At the r2SCAN+rVV10 level, a surface Co atom (bonded to 9 Co, and to 2 C of the adsorbate; 0.3 Å above the adsorbate-free surface's top heavy atom) beside the adsorbed product of the step W(CO)5* → W(CO)4* + CO* (earlier: W(CO)6 dissociates at its bond to CO) on bare Co(0001) (coverage 1.19 per nm²) (remark: the product may have lower forms) shows a minimum Co–Co bond length of 2.45 angstrom, a longest Co–Co bond length of 2.60 angstrom, a shortest Co–C_ads bond distance of 1.80 angstrom and a largest Co(surface)–C(adsorbate) bond distance of 1.85 angstrom.